First-principles data

HSE06 run on tetragonal FeNi₉Ti₂ in P4/mmm, no. 123 finished: net spin moment = 0.49 μB/atom
r2SCAN run on rhombohedral Mn₄Pt₃ in R3, no. 146, under an applied pressure of 10 GPa (remark: not the ground state) finished: net spin moment = 2.33 μB/atom
rMS-RPBEl run on hexagonal CuGdIn in P-62m, no. 189 finished: net spin moment = 2.44 μB/atom
PBEsol run on Co9Cu5 in Amm2, +1.2% biaxial strain in the (001) plane finished: net spin moment = 1.02 μB/atom
PBEsol+SOC run on tetragonal NiPbPrRhSb in P4/nmm, no. 129 finished: net spin moment = 0.45 μB/atom
TASK run on NiTa2Cl12 in P-1, -3.6% uniaxial strain along [100] finished: net spin moment = 0.13 μB/atom
r2SCAN run on cubic Co₄MnTi in F-43m, no. 216, (001)-plane biaxial strain: +3%, cell clamped out of plane (remark: doubtful) finished: net spin moment = 1.57 μB/atom
PBEsol run on PuAl2 in P6/mmm (remark: not the ground state) finished: net spin moment = 1.71 μB/atom
r2SCAN run on rhombohedral AlCr₂O₆Y in R3, no. 146, R3 ordered phase, 62% dissimilar pairs (remark: not the ground state) finished: net spin moment = 0.60 μB/atom
vdW-DF-cx run on tetragonal Ir₂NpSi₂ in P4/nmm, no. 129, +1.5% [001] uniaxial strain (remark: not the ground state) finished: net spin moment = 0.68 μB/atom
HSE06 run on trigonal plutonium(III) oxysulfide (Pu₂O₂S) in P-3m1, no. 164, +2.4% [0001] uniaxial strain finished: net spin moment = 2.00 μB/atom
HSE06 run on trigonal Co₃CrSb₄ in P-3m1, no. 164, parallel spin alignment finished: net spin moment = 0.76 μB/atom
EV93 run on tetragonal AlCo₃Pb₂ in I4/mmm, no. 139 finished: net spin moment = 0.36 μB/atom
r2SCAN run on Hf3V3GeSi2 in P-62m finished: net spin moment = 0.51 μB/atom
PBEsol+SOC run on tetragonal CuMnZn₆ in P4/mmm, no. 123, +1% (001) biaxial strain finished: net spin moment = 0.38 μB/atom
WC run on monoclinic HfIrO₆Sr₂ in C2/m, no. 12, under an applied pressure of 10 GPa finished: net spin moment = 0.09 μB/atom
r2SCAN run on C16H24F4CuN2 in C2 finished: net spin moment = 0.02 μB/atom
PBEsol run on tetragonal AsCaHMn in P4/nmm, no. 129, under an applied pressure of 5 GPa finished: net spin moment = 0.40 μB/atom
PBEsol run on trigonal C₅Si₂Ti₂V in P3m1, no. 156, -1.5% (11-20) biaxial strain finished: net spin moment = 0.00 μB/atom
PBEsol run on Fe6Pt3PdNi2 in P4/mmm finished: net spin moment = 1.61 μB/atom
r2SCAN run on monoclinic Hf₂MnSe₄ in C2/m, no. 12, using the Hf₂MnS₄ cell parameters finished: net spin moment = 0.56 μB/atom
MS0 run on TiVO4 in Pmmm finished: net spin moment = 0.17 μB/atom
r²SCAN+SOC run on tetragonal CuFeIr₆ in P4/mmm, no. 123, -3.6% [110] uniaxial strain finished: net spin moment = 0.54 μB/atom
r2SCAN run on tetragonal OsRb₃S₄ in I4/mmm, no. 139 finished: net spin moment = 0.14 μB/atom
HSE06 run on monoclinic AsBaLaNiO₆ in Cm, no. 8 finished: net spin moment = 0.20 μB/atom
r2SCAN run on TiTe3 in P4/mmm, +2% biaxial strain in the (110) plane, other dimensions held finished: net spin moment = 0.47 μB/atom
PBEsol run on Co3PtCu2 in Amm2 finished: net spin moment = 0.93 μB/atom
PBEsol+SOC run on cubic Co₂U in Fd-3m, no. 227 (remark: doubtful) finished: net spin moment = 0.00 μB/atom
TPSS run on trigonal Cs₂F₆Mo in P-3m1, no. 164 finished: net spin moment = 0.22 μB/atom
vdW-DF2 run on MnNi15 in Pm-3m, on the lattice of MnFe15 finished: net spin moment = 0.69 μB/atom
HSEsol run on rhombohedral AlCr₂LaO₆ in R3, no. 146 (remark: not the ground state) finished: net spin moment = 0.60 μB/atom
PBEsol run on ScRu2Co in P4/mmm finished: net spin moment = 0.13 μB/atom